Simulation summary

crystal; space group; case; theory; remark; result
lead metatantalate; P4/mmm, no. 123; +2.25% uniaxial strain along [001], other dimensions held; DFT-r2SCAN; -; "average nearest-neighbour interatomic distance 2.074 angstrom; minimum first-shell coordination distance d_min of Pb 2.786 angstrom; longest center-to-vertex distance in the Pb coordination polyhedron 2.790 angstrom"
B19 TiAu; Pmma; -3% biaxial strain in the (100) plane, other dimensions held; DFT-r2SCAN; -; "average nearest-neighbour interatomic distance 2.779 angstrom; minimum first-shell coordination distance d_min of Ti 2.779 angstrom; longest center-to-vertex distance in the Ti coordination polyhedron 2.875 angstrom"
AgInSn2; P4/mmm; +6.75% shear strain between [100] and [001]; DFT-r2SCAN; -; "average nearest-neighbour interatomic distance 3.079 angstrom; minimum first-shell coordination distance d_min of Ag 3.004 angstrom; longest center-to-vertex distance in the Ag coordination polyhedron 3.305 angstrom"
ScIn₂AlN₄; R3m, no. 160; +2% biaxial strain in the (0001) plane, other dimensions held; DFT-PBEsol; -; "average nearest-neighbour interatomic distance 2.238 angstrom; minimum first-shell coordination distance d_min of Sc 2.244 angstrom; longest center-to-vertex distance in the Sc coordination polyhedron 2.254 angstrom"
CsRbSe; P4/nmm, no. 129; on the lattice of CsKSe; DFT-HSE06; -; "average nearest-neighbour interatomic distance 3.381 angstrom; average distance from the Rb site to its 4 nearest neighbors 3.354 angstrom"
GeSi₄C₅; P3m1, no. 156; on the lattice of SnSi4C5; DFT-r2SCAN; -; "average nearest-neighbour interatomic distance 1.941 angstrom; average distance from the Ge site to its 4 nearest neighbors 1.990 angstrom"
YAuNi; Imma; on the lattice of YPtNi; DFT-r2SCAN; -; "average nearest-neighbour interatomic distance 2.703 angstrom; average distance from the Au site to its 12 nearest neighbors 2.845 angstrom"
HfZr3Ag8; Immm; on the lattice of HfZr3Pd8; DFT-r2SCAN; -; "average nearest-neighbour interatomic distance 2.792 angstrom; average distance from the Ag site to its 10 nearest neighbors 2.837 angstrom"
Sr₂Ge₄Sb₃As; Cm, no. 8; on the lattice of Sr2Sn4Sb3As; DFT-PBEsol; -; "average nearest-neighbour interatomic distance 2.887 angstrom; Ge-site bond distance averaged over the first neighbor shell 3.021 angstrom"
body-centered cubic elemental sodium; -; -2.25% biaxial strain in the (111) plane, other dimensions held; DFT-r2SCAN; -; "average nearest-neighbour interatomic distance 3.586 angstrom; minimum first-shell coordination distance d_min of Na 3.586 angstrom; longest center-to-vertex distance in the Na coordination polyhedron 3.659 angstrom"
Zr₂SSe₂Te; Cm, no. 8; -1.5% uniaxial strain along [010], other dimensions held; r2SCAN+D3(BJ); -; "average nearest-neighbour interatomic distance 2.653 angstrom; minimum first-shell coordination distance d_min of Zr 2.553 angstrom; longest center-to-vertex distance in the Zr coordination polyhedron 2.900 angstrom"
L12-ordered Au₃Cu; -; -4.5% uniaxial strain along [111], other dimensions held; DFT-r2SCAN; -; "average nearest-neighbour interatomic distance 2.752 angstrom; minimum first-shell coordination distance d_min of Au 2.752 angstrom; longest center-to-vertex distance in the Au coordination polyhedron 2.836 angstrom"
TaCoRh; C2/m, no. 12; -1.5% biaxial strain in the (001) plane, other dimensions held; DFT-r2SCAN; -; "average nearest-neighbour interatomic distance 2.544 angstrom; minimum first-shell coordination distance d_min of Rh 2.604 angstrom; longest center-to-vertex distance in the Rh coordination polyhedron 2.743 angstrom"
Cd4SnSb; P4/mmm; on the lattice of Mg4SnSb; DFT-PBEsol; -; "average nearest-neighbour interatomic distance 2.919 angstrom; average distance from the Cd site to its 10 nearest neighbors 3.211 angstrom"
RuB2-type osmium diboride; -; +2% biaxial strain in the (001) plane, other dimensions held; DFT-r2SCAN; -; "average nearest-neighbour interatomic distance 1.970 angstrom; minimum first-shell coordination distance d_min of Os 2.174 angstrom; longest center-to-vertex distance in the Os coordination polyhedron 2.311 angstrom"
O; Cmcm; at 6 GPa; r2SCAN+D3(BJ); doubtful; "average nearest-neighbour interatomic distance 1.201 angstrom; minimum first-shell coordination distance d_min of O 1.201 angstrom; longest center-to-vertex distance in the O coordination polyhedron 1.201 angstrom; ΔV/V -17.45 %"
Mo₄Al₃; P6/mmm, no. 191; on the lattice of Nb4Al3; DFT-r2SCAN; -; "average nearest-neighbour interatomic distance 2.649 angstrom; Mo-site bond distance averaged over the first neighbor shell 3.037 angstrom"
Si₃CGe₂; I4̄m2, no. 119; -3.6% uniaxial strain along [110], other dimensions held; DFT-r2SCAN; -; "average nearest-neighbour interatomic distance 2.164 angstrom; minimum first-shell coordination distance d_min of C 2.032 angstrom; longest center-to-vertex distance in the C coordination polyhedron 2.032 angstrom"
alpha-zinc diphosphide; -; +3% shear strain between [001] and [100]; DFT-r2SCAN; -; "average nearest-neighbour interatomic distance 2.232 angstrom; minimum first-shell coordination distance d_min of P 2.168 angstrom; longest center-to-vertex distance in the P coordination polyhedron 2.405 angstrom"
Co₃NiSi₈; Pm3̄m, no. 221; +4.5% biaxial strain in the (110) plane, other dimensions held; DFT-r2SCAN; -; "average nearest-neighbour interatomic distance 2.358 angstrom; minimum first-shell coordination distance d_min of Co 2.354 angstrom; longest center-to-vertex distance in the Co coordination polyhedron 2.380 angstrom"
NiPdAu₂In₈; I4/mmm, no. 139; on the lattice of NiPdAu2Sn8; DFT-r2SCAN; -; "average nearest-neighbour interatomic distance 2.767 angstrom; average distance from the In site to its 10 nearest neighbors 3.095 angstrom"
Sc₃Pd₂Ni; P4/mmm, no. 123; -3% uniaxial strain along [110], other dimensions held; DFT-r2SCAN; -; "average nearest-neighbour interatomic distance 2.734 angstrom; minimum first-shell coordination distance d_min of Sc 2.688 angstrom; longest center-to-vertex distance in the Sc coordination polyhedron 3.417 angstrom"
YTaAs; I4/mmm, no. 139; +2.25% biaxial strain in the (001) plane, other dimensions held; DFT-r2SCAN; -; "average nearest-neighbour interatomic distance 2.867 angstrom; minimum first-shell coordination distance d_min of Y 2.974 angstrom; longest center-to-vertex distance in the Y coordination polyhedron 3.086 angstrom"
Ba₂CaO₃; C2/c, no. 15; +2.4% shear strain between [001] and [010]; DFT-r2SCAN; -; "average nearest-neighbour interatomic distance 2.320 angstrom; minimum first-shell coordination distance d_min of O 2.183 angstrom; longest center-to-vertex distance in the O coordination polyhedron 2.255 angstrom"
Mg₂AgGaSe₄; I4̄2m, no. 121; +2.25% shear strain between [100] and [001]; DFT-r2SCAN; -; "average nearest-neighbour interatomic distance 2.484 angstrom; minimum first-shell coordination distance d_min of Mg 2.565 angstrom; longest center-to-vertex distance in the Mg coordination polyhedron 2.575 angstrom"
Cs3Li3P2; R-3m; on the lattice of Cs3Li3As2; DFT-HSE06; -; "average nearest-neighbour interatomic distance 2.941 angstrom; average distance from the P site to its 3 nearest neighbors 2.425 angstrom"
VAu; P4/mmm, no. 123; on the lattice of VPt; DFT-r2SCAN; -; "average nearest-neighbour interatomic distance 2.684 angstrom; average distance from the Au site to its 12 nearest neighbors 2.706 angstrom"
AgGeP; R3m; on the lattice of AgSiP; DFT-HSE06; -; "average nearest-neighbour interatomic distance 2.320 angstrom; average distance from the Ge site to its 4 nearest neighbors 2.334 angstrom"
3R-tungsten disulphide; -; +1.5% shear strain between [1-100] and [11-20]; rev-vdW-DF2; -; "average nearest-neighbour interatomic distance 2.411 angstrom; minimum first-shell coordination distance d_min of W 2.411 angstrom; longest center-to-vertex distance in the W coordination polyhedron 2.423 angstrom"
Na₂HgBi; Cmcm, no. 63; on the lattice of Na2AuBi; DFT-PBEsol; -; "average nearest-neighbour interatomic distance 3.043 angstrom; average distance from the Hg site to its 4 nearest neighbors 2.966 angstrom"
TiAlSi; P6̄2m, no. 189; on the lattice of ScAlSi; DFT-r2SCAN; -; "average nearest-neighbour interatomic distance 2.575 angstrom; average distance from the Ti site to its 11 nearest neighbors 2.929 angstrom"
CaCuAl₄Ge₂; R3̄m, no. 166; on the lattice of CaAuAl4Ge2; DFT-r2SCAN; -; "average nearest-neighbour interatomic distance 2.608 angstrom; average distance from the Cu site to its 8 nearest neighbors 2.533 angstrom"